First-principles data

[ωB97M-V/SMD//B3LYP-D4] transformation of HF plus SiF₃(CH₂OH) into CH₃OH plus SiF₄ under aqueous conditions, undissociated molecules at 1 mol/L in pure water, no explicit solvent (remark: checked against only a few measurements; the continuum hydrates HF too weakly): Gibbs free energy change for the reaction at 25 °C = -121.8 kJ mol⁻¹, reaction energy (electronic, no ZPE or thermal corrections) = -121.4 kJ mol⁻¹
[ωB97M-V/SMD//B3LYP-D4] transformation of HF plus Al(OH)₂(PH₂)(H₂O) into PH₃ plus AlF(OH)₂(H₂O) under aqueous conditions, undissociated molecules at 1 mol/L in pure water, no explicit solvent (remark: checked against only a few measurements; the continuum hydrates HF too weakly): Gibbs free energy change for the reaction at 25 °C = -151.2 kJ mol⁻¹, reaction energy (electronic, no ZPE or thermal corrections) = -144.5 kJ mol⁻¹
[PBE0-D3(BJ)/SMD//B3LYP-D4] the aqueous reaction H2O2 + GeH2F(SiH3) → H2O + GeH2F(OSiH3), undissociated molecules at 1 mol/L in pure water, no explicit solvent (remark: checked against only a few measurements): Gibbs free energy change for the reaction at 25 °C = -426.1 kJ mol⁻¹
[LC-ωPBE-D3(BJ)/SMD//B3LYP-D4] transformation of H₂O₂ plus Si(OSiH₃)₃(NHSiH₃) into SiH₃(NH₂) plus Si(OOH)(OSiH₃)₃ under aqueous conditions, undissociated molecules at 1 mol/L in pure water, no explicit solvent (remark: checked against only a few measurements): Gibbs free energy change for the reaction at 25 °C = -0.9 kJ mol⁻¹